Calculated properties

According to ωB97M-V/SMD//B3LYP-D4, HF2⁻ attack on a SiF3-OSiH3 cluster representing SiO2 with Si–O bond rupture in aqueous medium (1 additional explicit water molecule(s), etchant 1 mol/L, associative pathway) (remark: this method missed its lab check; with so few waters the separated reactants lie too high, so the etchant seems too reactive) has a relative electronic energy of the first intermediate (adduct, separated reactants = 0) of -85.2 kJ/mol, an electronic energy change from the separated reactants to the second transition state, in which a new Si–O bond is formed of -63.7 kJ/mol, an E_elec rel. to isolated reactants (2nd intermediate, adduct) of -84.5 kJ/mol, an electronic energy of the third TS with respect to the isolated reactants, Si-O bond cleavage coupled with transfer of 2 H of -63.3 kJ/mol and a ΔEel(separated reactants → product complex) of -109.4 kJ/mol.
According to ωB97M-V/SMD//B3LYP-D4, the reaction of Si(OH)3-OH with NH3 in water that breaks the Si-O bond (plus 3 explicit H2O, etchant conc. 1 M, proceeding associatively) (remark: this method missed its lab check) has a relative electronic energy of the first intermediate (adduct, separated reactants = 0) of -38.6 kJ/mol.
At the ωB97M-V/SMD//B3LYP-D4 level, the aqueous oxidation of the Si-H bond of Si(SiH3)(CH3)(OH)-H (a cluster model of silicon with carbon) by peracetic acid (1 M etchant, +3 explicit H2O, multi-step oxidation) (remark: this method missed its lab check) shows a relative electronic energy of the first intermediate (adduct, separated reactants = 0) of 25.1 kJ/mol, an electronic energy of TS2 (2 H transfers) relative to the separated reactants of 26.1 kJ/mol, an E_elec rel. to isolated reactants (2nd intermediate, adduct) of -10.6 kJ/mol and an electronic energy of the third transition state relative to the separated reactants (H-O forms, Si-H breaks, O-O breaks and H transfer) of 48.3 kJ/mol.